First-principles data

Q: What does vdW-DF3-opt2 give for Au?
A: The aggregate shear modulus is 20.5 GPa, the Young's modulus (isotropic average) is 59.0 GPa, the Poisson's ratio (polycrystalline average) is 0.437, the single-crystal elastic constant C11 is 171 GPa, the single-crystal elastic constant C12 is 148 GPa and the single-crystal elastic constant C13 is 148 GPa.
In experiments on it, the shear modulus is 27.5 GPa, the Young's modulus is 74.5 GPa (fcc), the Poisson's ratio is 0.42 (fcc), the C11 is 192.9 GPa (fcc, single crystal, 298 K) and the C12 is 157 GPa (single crystal, 298 K, adiabatic).